First-principles data

Crystal & Symmetry & Case & Theory & Mean density of states in a window of roughly ±0.4 eV centred on E$_F$ [states/eV per atom] \\
\hline
Ba$_3$HfNb$_2$O$_9$ & P4/mmm & neutral O-site vacancy (site 4 of 4), supercell of 30 atoms & r²SCAN & 0.322 \\
palladium diselenide (PdSe$_2$) & Pa$\bar{3}$ & - & TPSS & 0.582 \\
hafnium trialuminide (HfAl$_3$) & C2/m & Mo replacing Hf, 1-in-8 replacement & revPBE & 0.328 \\
PdCu$_3$ & R$\bar{3}$m & at a (111) biaxial strain of -1% & PBEsol & 0.372 \\
CoCuSi$_4$ & R$\bar{3}$m & Ni replacing Co, 1-in-4 replacement & PW91 & 0.296 \\
FeB-type TiSi & Pnma & Mg substituting for Ti, 12.5% Mg & LDA & 0.467 \\
dyscrasite (Ag$_3$Sb) & Pmm2 & Zn replacing Ag (site 3 of 3), 1-in-24 replacement & LDA & 0.266 \\
orthorhombic Mo2NbReS8 & Pmm2 & - & r²SCAN+D3(BJ) & 0.359 \\